Computed values

Compound & Space group & Theory & Result \\
\hline
Fe₅Cu & Cmmm & r2SCAN & dNN(Fe–Fe) 2.46 Å; dNN(Fe–Cu) 2.49 Å \\
C₇H₇N₃O₃ & Pmn2₁ & r2SCAN+rVV10 & dNN(C–H) 1.08 Å; dNN(C–N) 1.15 Å; dNN(O–N) 1.25 Å; dNN(C–C) 1.38 Å \\